{"compound": "L21 AlCo2Fe", "system": "cobalt-site silver, 12.5% Ag", "method": "HSE06", "remark": "doubtful", "spin polarisation near the Fermi level [%]": 24.48}
{"compound": "F6MoSr", "space_group": "R-3", "method": "r2SCAN", "remark": "doubtful: the cell's symmetry or starting geometry may have kept it from a lower structure", "spin polarisation near the Fermi level [%]": 100}